Computed values

With PBEsol on r²SCAN geometries, we obtain for cobalt diffusion by exchange with a vacancy in OsAl (Pm-3m) (replacing aluminum, with an aluminum-site vacancy as its partner) (remark: in the lowest pair an atom of Os has filled the Al vacancy and left its own site empty) a μ(Co) in the lowest-energy state of 0.37 μ_B.